First-principles data

| crystal | space group | system | method | remark | result |
|---|---|---|---|---|---|
| Mg2VO4 | Fd-3m | P substituting for O, 1 in 16 | r2SCAN-L | - | density of states within about 0.4 eV of the Fermi energy 0.258 states/eV per atom; spin polarisation in the vicinity of the Fermi level 98.64 %; net magnetic moment of the simulation cell (spin only) 3 Bohr magnetons; largest on-site spin moment 1.168 Bohr magnetons |
| In5Se6 | C2/m | Cl substituting for Se (site 2 of 2), 5.56% Cl | DFT-r2SCAN | - | density of states within about 0.4 eV of the Fermi energy 0.196 states/eV per atom |
| D022 TaPd3 | I4/mmm | Sc incorporated on the Ta sublattice (Sc_Ta), with 20% scandium | DFT (LDA) | - | density of states within about 0.4 eV of the Fermi energy 0.422 states/eV per atom |
| SrSc2In3 | P4/mmm | Pb incorporated on the In sublattice (Pb_In) (14-fold site), 1 of 12 replaced | r2SCAN+SOC | - | density of states within about 0.4 eV of the Fermi energy 0.694 states/eV per atom |
| CaCuSn | P4/nmm | Ni incorporated on the Cu sublattice (Ni_Cu), 1 of 8 replaced | DFT-r2SCAN | - | density of states within about 0.4 eV of the Fermi energy 0.495 states/eV per atom |
| TiNb2TaC4 | P4/mmm | - | DFT (LDA) | - | density of states within about 0.4 eV of the Fermi energy 0.351 states/eV per atom |
| Fe2NiAl3 | P4/mmm | - | DFT-PBEsol | - | density of states within about 0.4 eV of the Fermi energy 0.799 states/eV per atom; spin polarisation in the vicinity of the Fermi level -37.70 %; largest on-site spin moment 0.480 Bohr magnetons |
| Ca2Rh2In7Sn | Pmm2 | middle pair | HSE12s | - | density of states within about 0.4 eV of the Fermi energy 0.213 states/eV per atom |
| Au3Al2 | R-3m | neutral Au self-interstitial (Au_i), supercell size: 35 atoms | r2SCAN+SOC | - | density of states within about 0.4 eV of the Fermi energy 0.303 states/eV per atom |
| NbN (niobium(III) nitride) | Pm-3m | - | DFT-HSE06 | - | density of states within about 0.4 eV of the Fermi energy 0.601 states/eV per atom |
| Ti5Al11 | Pmm2 | - | DFT-HSE06 | - | density of states within about 0.4 eV of the Fermi energy 0.426 states/eV per atom |
| CuNi2GeO6 | R3 | - | AM05 | - | density of states within about 0.4 eV of the Fermi energy 0.663 states/eV per atom; spin polarisation in the vicinity of the Fermi level -1.25 %; largest on-site spin moment 1.203 Bohr magnetons |
| Pt5S4Se5Te | P3m1 | - | HSE06+D3(BJ) | - | density of states within about 0.4 eV of the Fermi energy 0.134 states/eV per atom |
| Fe3CoNi2Ge3 | Amm2 | - | DFT-PBEsol | - | density of states within about 0.4 eV of the Fermi energy 0.888 states/eV per atom; spin polarisation in the vicinity of the Fermi level -68.19 %; largest on-site spin moment 2.316 Bohr magnetons |
| Y8C3NSe4 | R-3m | Zr incorporated on the Y sublattice (Zr_Y) (next to 2 C and 1 N), with 3.12% zirconium | DFT-PBEsol | - | density of states within about 0.4 eV of the Fermi energy 0.198 states/eV per atom |
| NbW2MoS8 | P1 | Cr incorporated on the W sublattice (Cr_W) (site 1 of 2), 1 of 6 replaced | HSE06+D3(BJ) | - | density of states within about 0.4 eV of the Fermi energy 0.212 states/eV per atom |
| HfTi3C2N2 | P4/mmm | Ru incorporated on the Ti sublattice (Ru_Ti) (next to 4 C and 2 N), 1 of 12 replaced | DFT (LDA) | - | density of states within about 0.4 eV of the Fermi energy 0.354 states/eV per atom |
| Cu4Sn | P4/nbm | - | DFT-PBEsol | - | density of states within about 0.4 eV of the Fermi energy 0.309 states/eV per atom; frequency of the highest optical mode at Γ in the computed cell 270.7 1/cm |
| LaMn4Al8 | C2/m | Ge incorporated on the Al sublattice (Ge_Al) (10-fold site), 1 of 16 replaced | HSE12s | not the ground state | density of states within about 0.4 eV of the Fermi energy 0.338 states/eV per atom; spin polarisation in the vicinity of the Fermi level -25.02 %; net magnetic moment of the simulation cell (spin only) 30.56 Bohr magnetons; largest on-site spin moment 4.245 Bohr magnetons |
| Hf2Nb4CN5 | P3m1 | neutral Nb vacancy (site 4 of 4), 48-atom cell | HSEsol | - | density of states within about 0.4 eV of the Fermi energy 0.217 states/eV per atom |
| V3Mo2Rh | P4/mmm | - | DFT-PBEsol | - | density of states within about 0.4 eV of the Fermi energy 0.902 states/eV per atom |
| Sr2InSn | Fm-3m | - | DFT-HSE06 | - | density of states within about 0.4 eV of the Fermi energy 0.525 states/eV per atom |
| Ti2NbMoFe2 | C2/m | - | OFR2 | - | density of states within about 0.4 eV of the Fermi energy 0.996 states/eV per atom |
| Zr6AlGa2N3 | C2/m | - | WC | - | density of states within about 0.4 eV of the Fermi energy 0.370 states/eV per atom |
| Ni3Pd2Ag3 | C2 | - | DFT-r2SCAN | - | density of states within about 0.4 eV of the Fermi energy 0.770 states/eV per atom; spin polarisation in the vicinity of the Fermi level -61.08 %; largest on-site spin moment 0.752 Bohr magnetons |
| Sc8Si3Te4Se | R-3m | W substituting for Sc (next to 3 Si and 3 Te), 1 in 16 | r2SCAN+SOC | - | density of states within about 0.4 eV of the Fermi energy 0.386 states/eV per atom |
| Ca2PtPdSn4 | Amm2 | Au incorporated on the Pd sublattice (Au_Pd), 1 of 4 replaced | DFT-PBEsol | - | density of states within about 0.4 eV of the Fermi energy 0.344 states/eV per atom |
| Sr4Pd5Zn3 | P-6m2 | Mg incorporated on the Zn sublattice (Mg_Zn) (site 2 of 2), 1 of 9 replaced | DFT-PBEsol | - | density of states within about 0.4 eV of the Fermi energy 0.377 states/eV per atom |
| Ir2Pt6GeSi7 | Pm | - | DFT-PBEsol | - | density of states within about 0.4 eV of the Fermi energy 0.209 states/eV per atom |
| Mg2Zn3Al | R-3m | Li incorporated on the Zn sublattice (Li_Zn), 1 of 12 replaced | DFT-r2SCAN | - | density of states within about 0.4 eV of the Fermi energy 0.295 states/eV per atom |
| Te6As3P5 | Pm | - | DFT (LDA) | - | density of states within about 0.4 eV of the Fermi energy 0.228 states/eV per atom |
| Nb4RhPt3 | P4/mmm | Zr incorporated on the Nb sublattice (Zr_Nb) (next to 4 Nb and 8 Pt), 1 of 16 replaced | vdW-DF3-opt1 | - | density of states within about 0.4 eV of the Fermi energy 0.723 states/eV per atom |